Calculated properties

AgCdMnCl6 [P-31c] by r2SCAN+U → atomic volume 23.3 Å3/atom
Y8C3O2 [C2/m] by DFT (r2SCAN) → atomic volume 19.8 Å3/atom
Li2ClF [P4/nmm] by DFT (r2SCAN) → atomic volume 12.7 Å3/atom
V2IrC [P63/mmc] by DFT (r2SCAN) → atomic volume 11.4 Å3/atom
ScWMo2 [Imm2] by DFT (r2SCAN) → atomic volume 16.7 Å3/atom
K3Ag2HP4O14 [P-1] by DFT (r2SCAN) → atomic volume 14.7 Å3/atom
C12H10CuIN6 [P-1] by r2SCAN+rVV10 → atomic volume 10.5 Å3/atom
BaCeAuSe3 [Cmcm] by r2SCAN+rVV10 → atomic volume 27.8 Å3/atom